Calculated properties

TiCoNiSi₆ [I4mm, no. 107]
functional: GGA-PBE
remark: doubtful: it includes the strain energy of another functional's geometry
formation enthalpy: -0.37 eV atom⁻¹

(0001)-oriented hexagonal close-packed metallic rhodium surface, thickness t = 17.5 Å
functional: MEAM (force field)
surface energy γ: 2.53 J m-2

(101̄0)-oriented wurtzite gallium(III) phosphide surface [P6₃mc, no. 186], thickness t = 6.6 Å
functional: GGA-PBEsol
CBM depth below vacuum: 3.89 eV
measured: GaP (F-43m): electron affinity 4 eV (300 K)

ordered TlBr₀.₅Cl₀.₅ [P4/mmm, no. 123]
functional: HSE06 hybrid DFT
calculated E_gap: 2.63 eV

(010)-oriented Ga₂AlP₂As surface [Imm2, no. 44], thickness t = 3.9 Å
functional: GGA-PBE
CBM depth below vacuum: 3.67 eV

Ti₂TaAlC₂ [P6₃mc, no. 186]
functional: r2SCAN meta-GGA
average DOS within approximately ±0.4 eV of the Fermi level: 0.314 states/eV per atom

SnGeS₂Se₂, 2D slab
functional: GGA-PBE
cell parameter a: 3.667 Å
mean NN distance: 2.537 Å
distance between the outermost atomic planes: 3.024 Å
average distance between Sn and its 6 nearest neighbours: 2.648 Å
average distance between Ge and its 6 nearest neighbours: 2.541 Å

(001)-oriented monoclinic hafnium dioxide surface [P2₁/c, no. 14], thickness t = 5.2 Å
functional: HSEsol
remark: doubtful: the cells may differ in a second way, such as a distortion that only some of them made, so their differences needn't come from the stated change
calculated E_gap: 5.84 eV
measured: bulk HfO2 (monoclinic, P21/c): band gap 5.7 eV

(010)-oriented Cd₃SSe₂ surface [Imm2, no. 44], thickness t = 6.4 Å
functional: GGA-PBE
IP: 5.81 eV

CdFeO₂ [I4₁22, no. 98]
functional: PBE+U
remark: doubtful: it includes the strain energy of another functional's geometry
mixing energy relative to FeO and CdO in the P42/mmc structure: -77.60 meV per atom

(112̄0)-oriented ordered Cs₀.₅Na₀.₅Cl surface [R3̄m, no. 166], thickness t = 8.9 Å
functional: HSE06@PBE
calculated E_gap: 5.69 eV

W2S3Te [P3m1], neutral W interstitial, 24-atom cell, from the pure elements
functional: r²SCAN+rVV10
remark: doubtful: it includes the strain energy of another functional's geometry
E_form: 4.73 eV